Calculated properties

compound	space group	case	theory	remark	result
clean W(110) surface after uptake of 7.1 N atoms/nm²	-	reaction NH3(g) → N(surface) + 3/2 H2(g), in-plane supercell area: 0.85 nm2	rev-vdW-DF2//r2SCAN+rVV10	r2SCAN+rVV10 missed its lab check	mean differential reaction energy over the range from zero to this coverage -1.01 eV
α-cristobalite SiO2(101) with 4.9 single silanols per nm²	-	reaction O-SiH2(NEt2)* + NH3 → O-SiH(NH2)(NEt2)* + H2 (co-reactant's ligand exchange; following O-H* + SiH2(NEt2)2 → O-SiH2(NEt2)* + HNEt2; the grafted Si is bonded to one O of the surface), 1.63 nm² cell	transition-state theory on r2SCAN+rVV10	this method missed its lab check on barriers; a higher saddle may lie on the way	common logarithm of the rate coefficient in s⁻¹ for reaction from the adsorbed state at T = 300 °C 0.6; common logarithm of the rate coefficient in s⁻¹ for reaction from the adsorbed state at T = 400 °C 2.2
Si on Hf's site near the interface of Hf0.5Zr0.5O2/SiO2 on Si(001)	-	0.8 Å into the amorphous SiO2 from interface 2, the first interface of SiO2 with Hf0.5Zr0.5O2, at a site bonded to 5 O	DFT-r2SCAN	one site in one model; includes a wider rearrangement of the stack; not converged with the cell's size; the same calculation in HSE06 missed its lab check	U_eff (q = -1) -1.34 eV
amorphous Si3N4 with 4.3 F and 4.3 NH per nm²	-	etch step H(g) → H (on the site's neighbour N), with none of the surface's bonds parted (the first reaction of H• near the Si-N back bond (to *NH) of (*N)2(*NH)SiF), near the site: one N that starts bonded to H at 1.01, Si at 1.69 and Si at 1.71 Å, 1.16 nm² cell	r2SCAN+rVV10	not checked against measurements; its edge-sharing tetrahedra may be unusually reactive; one patch of a glass that a learned potential made; one site of one small amorphous model; the surface is metastable, as it has a lower form	ΔE (separated reactants → product) -0.76 eV
silver at a Σ3 (112)[1-10] symmetrical tilt grain boundary in face-centered cubic rhodium	-	occupying Rh lattice sites, 2.83 solutes per nm²	LAK + Landauer transport	the same calculation in r2SCAN missed its lab check on pure metals' clean boundaries; may not be converged	excess specific resistance relative to the clean boundary 0.082 fΩ m²; resistance–area product (RA) 0.429 fΩ m²; mean electron reflection probability 50.0 %; conductance per area from the Landauer formula 1.165 ×10¹⁵ S/m²
Al2SbAs	No. 115	Mn at an interstitial site (Mn_i), ordered alloy	DFT-HSE06	a lower state may be missing; a further charge may be stable; this method missed its lab check	max. stable charge state q 2 e; lowest stable charge state q 0.00 e
the gas-phase protolysis SiH2IOCH3 + CH3OH → SiH2(OCH3)2 + HI	-	-	ωB97M-V//ωB97X-D3(BJ)	-	298 K reaction enthalpy -28.6 kJ/mol; ΔG of reaction at 100 °C and 1 bar -19.8 kJ/mol; ΔG of reaction at 200 °C and 1 bar -16.9 kJ/mol; ΔG of reaction at 300 °C and 1 bar -13.9 kJ/mol; ΔG of reaction at 400 °C and 1 bar -11.0 kJ/mol
SiHCl2 adsorbed on Si-terminated RhSi(011) (MnP type, axes b < a < c) carrying 10.1 preadsorbed F per nm²	-	periodic surface cell of 1.58 square nanometres	rev-vdW-DF2	the surface itself rearranges; the layer rearranges into a lower form than its reference; the layer has a lower arrangement that the search missed; may include a further rebuilding of the surface	nearest surface Rh distance from adsorbate Si 2.28 angstrom; nearest surface Rh distance from adsorbate H 1.66 angstrom; nearest surface Rh distance from adsorbate Cl 2.63 angstrom; length of the longest Cl-Si bond within the adsorbed species 2.15 angstrom; d(Si–H) in the adsorbate 1.74 angstrom
4H-SiC	P63mc	Mg on Si's site next to Si on C's site, 4H polytype, charge +3, spin 1/2, on the quasi-cubic site of C and the quasi-cubic site of Si, about Cs symmetry, nucleus: Si with 3 C at 1.86 to 1.89 Å, 3.25 Å from the atom with the most spin	DD-PBE0 on HSE06 geometries	-	spin density integrated over the atom's Voronoi cell -0.020 electrons
a free-standing (010) film of 6 cation layers cut from antipolar orthorhombic (Pbca) Hf0.5Zr0.5O2	-	indexed on a 10.0 × 5.2 × 5.1 Å cell, Hf and Zr in alternate planes, with 2 HF taken up on each face per 51 Å² cell	one-shot HSE06 on r2SCAN+rVV10 orbitals and geometries	not checked against measurements; the bare film is only metastable; sensitive to the arrangement of H	ionisation energy minus that of the adsorbate-free film (taken from the bulk valence band edge, mean of both sides) -0.86 eV
silicon-rich hydrogenated amorphous silicon nitride (SiN:H) with 13% H (modelled as Si52N56H16)	-	reaction Si-H + HBr → Si-Br + H2 of one molecule with one Si-H bond, mean over 3 typical bonds	PBE0-D3(BJ) on r2SCAN+rVV10 geometries	the same calculation in r2SCAN+rVV10 missed its lab check on reaction energies; the glass is a bond-switching model	reaction energy (relative to the gas-phase molecule and pristine glass, by-product in the gas phase, negative if exothermic) -0.61 eV
gallium nitride	-	Be-on-Ga substitution complexed with a Sc-on-Ga substitution (Be_Ga–Sc_Ga), charge -1, atom: N with 1 Be at 1.79 Å, 2 Ga at 1.92 Å and 1 Sc at 2.04 Å, 1.8 Å from the defect	r2SCAN ΔSCF	such values missed their lab check	N 1s core-level binding energy shift from the defect-free crystal -1.28 eV; N 1s initial-state CLS vs. defect-free bulk -1.38 eV; final-state term of the N 1s CLS (referenced to the defect-free bulk) 0.10 eV
rutile SnO2	P42/mnm	Au on Sn's site, net spin 1 μB at charge 0 and 2 μB at charge -1	HSE06 + one-dimensional multiphonon theory	the spin is unsure; depends on where the coupling is taken; such values missed their lab check badly, and real capture can be far faster	electron capture cross section by direct multiphonon emission at 300 K for the defect in charge state 0 6.6e-18 cm²; electron capture cross section by direct multiphonon emission at 150 K for the defect in charge state 0 2.1e-18 cm²; electron capture cross section by direct multiphonon emission at 450 K for the defect in charge state 0 1.4e-17 cm²; C_n (300 K, direct multiphonon capture, defect charge q = 0 before capture) 1.6e-10 cm³/s; E_a of the electron capture cross section around 300 K, defect initially in charge state 0 0.05 eV
Hf at the Σ11 (332)[1-10] symmetric tilt grain boundary in bcc Mo	-	A = 0.93 nm² per solute	DFT-r2SCAN	only its sign was checked against measurements	ΔW_sep per solute atom (Rice-Wang), as-cleaved solute site, negative for embrittlement 0.17 eV; change in the Griffith work of interfacial separation due to the solute (solute left at the site where cleavage finds it) 0.03 J/m2
tungsten diselenide	-	lattice W atom given an initial recoil energy, 2H phase, CN = 6 (Se), 150-atom supercell, T = 0 K, r2SCAN+rVV10 lattice parameters, v₀ ∥ [-1 0.52 0.48 0.11], 36° from a bond axis, miss distance 0.9 Å to the W atom 3.2 Å ahead	r2SCAN molecular dynamics	not checked against measurements	TDE for any surviving defect 49.1 eV; TDE for Frenkel pair production (PKA or any other atom) 49.1 eV
Os2Al3	No. 139	isolated 1.76 nm thick (110) slab, 8-layer slab at 300 K, current in the [1-1-1] direction	RPBE on rescaled r2SCAN geometries	not checked against measurements	ballistic conductance per unit width at E − E_F = -0.2 eV 9.19 G₀/nm; ballistic conductance per unit width at E − E_F = -0.1 eV 8.61 G₀/nm; ballistic conductance per unit width at E − E_F = +0.1 eV 6.41 G₀/nm; ballistic conductance per unit width at E − E_F = +0.2 eV 5.48 G₀/nm
reaction intermediate of SnCl2 + AlI3 → SnClI + AlClI2 (ligand exchange, gas phase)	-	total spin 0, having both the existing and the new bonds	PW6B95-D3(BJ)//ωB97X-D3(BJ)	not checked against measurements	H − H(separated reactants) at 298 K -127.3 kJ/mol
hydroxylated (0001) surface of α-Al2O3 at a bridging OH coverage of 15.3 nm⁻²	-	band of the bend of OH bonded to two Al (the 2nd highest in wavenumber of 3 such; 2 modes per cell) at the reacting site before the step O-H* + SiPh(OMe)3 → O-SiPh(OMe)2* + MeOH, slab model with a cell area of 1.4 nm²	r2SCAN+rVV10	such values missed their lab check in r2SCAN+rVV10; less sure, as it couples to atoms that were held	ω_harm (intensity-weighted mean) 807 cm^-1; harmonic vibrational frequency upon H-to-D isotopic substitution 637 cm^-1
beta-Ga2O3	C2/m	Li on Ga's site next to interstitial H, charge 0, spin 1/2, on the Ga site with 4 O at a mean 1.84 Å, about C1 symmetry, nucleus: Ga with 6 O at 1.92 to 2.08 Å, 2.0 Å from the atom with the most spin	DD-PBE0 on HSE06 geometries	the isotropic part lacks core polarization	gallium-69 contact hyperfine constant -56.4 MHz; anisotropic part (A∥ − a_iso)/2 of the ⁶⁹Ga hyperfine interaction -0.39 MHz
amorphous In-Zn oxide (In:Zn = 1:2)	-	O atom (neighbours Zn at 1.88 Å (which has 3 O), Zn at 1.99 Å (4 O), Zn at 2.14 Å (4 O), In at 2.20 Å (6 O); 3.05 Å from the defect) at an O vacancy (charge +2; the missing O was bonded to 4 Zn; nearest metals Zn at 2.0 Å, Zn at 2.1 Å, Zn at 2.3 Å, Zn at 2.5 Å and Zn at 3.5 Å)	LAK ΔSCF on r2SCAN geometries	not checked against measurements; a learned potential made the glass; includes a lasting rearrangement of the glass; without the cell's charged background, about 0.2 eV higher per unit of positive charge	ΔBE(O 1s) relative to the O mean in the defect-free film 0.35 eV
monoclinic hafnium oxide	-	Sn-on-Hf substitution complexed with N at an interstitial site (Sn_Hf–N_i), most stable geometry for each charge state	DFT-HSE06	not checked against measurements	shift of the defect formation energy on -1.5% hydrostatic volume change, q = -1, Fermi level pinned at the valence band maximum 73 meV; shift of the defect formation energy on +1.5% hydrostatic volume change, q = -1, Fermi level pinned at the valence band maximum -61 meV; formation energy at -2% (001) biaxial strain relative to the unstrained crystal, charge state -1, Fermi level at the valence band maximum 342 meV; formation energy at +2% (001) biaxial strain relative to the unstrained crystal, charge state -1, Fermi level at the valence band maximum -280 meV; change in defect formation energy at -1% strain under uniaxial stress along [100], charge state -1, Fermi level at the VBM 38 meV; change in defect formation energy at +1% strain under uniaxial stress along [100], charge state -1, Fermi level at the VBM -36 meV
vanadium in place of an tungsten atom in amorphous W36Si14N50	-	averaged over sites	RPBE on r2SCAN geometries	not checked against measurements; a learned potential made the glass; some hops don't start from their lowest state; some hops differ from the host atom's; sites were chosen for an easy hop of the host's atom	activation energy of the vacancy hop relative to that of W itself (difference in barriers minus vacancy binding) -0.29 eV
aqueous cleavage of the Si-H bond of Si(OH)-H on an edge of a ten-atom cage cut from silicon and capped with H, as on a (100) face (a cluster model of silicon) by HF2⁻ with NH4⁺	-	3 more waters included explicitly, 1 mol dm⁻³ etchant with its components already associated, proceeds directly with no adduct	r2SCAN-D4/SMD//B3LYP-D4	this method missed its lab check	ΔG(separated reactants → reactant complex) at 25 °C 19.9 kJ/mol; Gibbs free energy of activation for Si–F bond formation, Si–H bond cleavage and 2 H transfers at 25 °C relative to the separated reactants 78.7 kJ/mol; ΔG_PC relative to isolated reactants (T = 25 °C) -67.3 kJ/mol
AlP (F-43m) with Be replacing 1.56% of the Al atoms (3.8×10²⁰ cm⁻³)	-	periodic neutral impurities, r2SCAN lattice of the undoped host, spin-orbit coupling neglected	HSE06 on r2SCAN geometries	this method missed its lab check	calculated doping-induced band gap change between the host-like band edges -0.037 eV